r²SCAN run on MgBeSn2P4 (I-4), (211) surface finished: specific surface energy = 0.9 J/m^2
r²SCAN run on Al₄GdCa (211) surface (#216) finished: specific surface energy = 1.1 J/m^2
r²SCAN run on Nb4Ru (R-3m), (01-18) surface finished: specific surface energy = 2.6 J/m^2
r²SCAN run on CdCu₂O₄ (101) surface (#88) (remark: may be polar) finished: specific surface energy = 1.5 J/m^2
r²SCAN run on Li3Sc5Se8 (R-3m), (01-12) surface finished: specific surface energy = 0.5 J/m^2
r2SCAN+rVV10 run on Cu₃GeSe₄ (112) surface (#121) finished: specific surface energy = 0.6 J/m^2
r²SCAN run on KI3 (Pnma), (001) surface finished: specific surface energy = 0.1 J/m^2
r2SCAN+rVV10 run on GdFeO3-type bismuth manganite (101) surface finished: specific surface energy = 1.0 J/m^2
r2SCAN+rVV10 run on Al₂PbBr₈ (311) surface (#12) finished: specific surface energy = 0.1 J/m^2
r²SCAN run on Re₂V₁₃ (023) surface (#2) finished: specific surface energy = 2.7 J/m^2
r2SCAN+rVV10 run on La3GaTe6 (Cmc21), (221) surface finished: specific surface energy = 0.5 J/m^2
r2SCAN+rVV10 run on ZrMnSi (Pnma), (112) surface finished: specific surface energy = 2.2 J/m^2